When tetragonal Sc<sub>2</sub>VAsO<sub>8</sub> (I-4) is calculated with CHGNet 0.3.0 (machine-learned potential), the elastic constant C44 is 32.18 GPa, the Poisson's ratio (Hill average) is 0.361, the longitudinal speed of sound in a polycrystal is 6.961 km/s, the transverse speed of sound in a polycrystal is 3.247 km/s and the elastic Debye temperature is 493.5 K.
When orthorhombic aluminum selenide (Pna2<sub>1</sub>) (external pressure of 1.5 GPa) is calculated with r2SCAN, the calculated smallest direct gap is 1.506 eV. In experiments on Al2Se3 (defect wurtzite, P63mc) at ambient pressure, the band gap is 3.1 eV (300 K).
We ran BEEF-vdW on rhombohedral carbon ditelluride (R-3c) (external pressure of 1 GPa) and found that its volume is 34.7 Å³ per atom.
We ran SCAN+rVV10 on monoclinic PbSn<sub>2</sub>CdS<sub>4</sub> (P2/m) (remark: doubtful: it includes the strain energy of another functional's geometry) and found that its energy of formation is -0.52 eV per atom.
When tetragonal SrNi<sub>2</sub>P<sub>2</sub> (I4/mmm) (+2.4% isotropic strain within the (110) plane) is calculated with PBEsol+DMFT, the largest lasting moment of a d shell in the paramagnet is 0.061 μB, the largest instantaneous moment of a d shell is 1.006 μB and the mass enhancement of the quasiparticles is 1.195.
When KAlTe2 (P42/m) (+3% biaxial strain in the (001) plane, other dimensions held) is calculated with SOGGA, the hole mass (harmonic mean over directions) is 0.900 m_e, the energy relative to the unstrained cell is 2.897 meV/atom and the mean in-plane stress, positive in tension is 0.319 GPa.
When CuNi (Pmma) (on the lattice of CuPt) is calculated with PBEsol+DMFT, the largest lasting moment of a d shell in the paramagnet is 0.462 μB, the largest instantaneous moment of a d shell is 1.024 μB and the mass enhancement of the quasiparticles is 3.013.
We ran PBEsol on CuAu-ordered GaP<sub>0.5</sub>As<sub>0.5</sub> (P-4m2) (-2% isotropic strain within the (001) plane) and found that its volume is 20.8 Å³ per atom.